Cu6GaGe (P-6m2); SevenNet-0 (machine-learned potential); elastic constant C44: 12.47 GPa; Poisson's ratio (Hill average): 0.428; longitudinal speed of sound in a polycrystal: 3.982 km/s; transverse speed of sound in a polycrystal: 1.411 km/s; elastic Debye temperature: 204.7 K
Ta2Nb2CN (P-3m1); PET-MAD-S 1.6 (machine-learned potential); elastic constant C44: 53.03 GPa; Poisson's ratio (Hill average): 0.353; longitudinal speed of sound in a polycrystal: 5.338 km/s; transverse speed of sound in a polycrystal: 2.544 km/s; elastic Debye temperature: 355.5 K